First-principles data

GaAl5S6 (Cm); PBEsol+D3(BJ); harmonic average of the effective mass of holes over crystal directions: 1.123 m0
As2Se3, S(Se) (3-fold site) in a sheet, 1 of 27 replaced; r²SCAN+D3(BJ)-ATM; ionization energy: 5.45 eV